Computed values

| Crystal | Symmetry | System | Functional | Result |
|---|---|---|---|---|
| V4Pd5Pt3 | C2 | +4.5% biaxial strain in the (001) plane | PBEsol | density of states within about 0.4 eV of the Fermi level 0.868 states/eV per atom; energy relative to the unstrained cell 45.72 meV/atom; mean in-plane stress, positive in tension 10.55 GPa |
| NbMoCo | Cm | - | r²SCAN | density of states within about 0.4 eV of the Fermi level 0.977 states/eV per atom |
| AsO2 | Im-3m | - | TASK | density of states within about 0.4 eV of the Fermi level 0.417 states/eV per atom |
| CrAu3 | Pm-3m | spins up-up-down | r²SCAN | density of states within about 0.4 eV of the Fermi level 0.348 states/eV per atom; spin polarisation near the Fermi level 0.96 %; largest spin moment on one atom 3.931 μB; energy relative to the parallel start 26.62 meV per Cr atom |
| NbSn4S6Se4 | P3m1 | +1.2% shear strain between [11-20] and [1-100] | rMS-RPBEl | density of states within about 0.4 eV of the Fermi level 0.169 states/eV per atom |
| ZnHg3P8 | C2/m | - | LDA | density of states within about 0.4 eV of the Fermi level 0.191 states/eV per atom |
| Cr4MoN3 | P63/mmc | - | mBEEF | density of states within about 0.4 eV of the Fermi level 0.490 states/eV per atom; largest spin moment on one atom 2.713 μB |
| In13C2 | R-3m | - | HSE06 | density of states within about 0.4 eV of the Fermi level 0.291 states/eV per atom |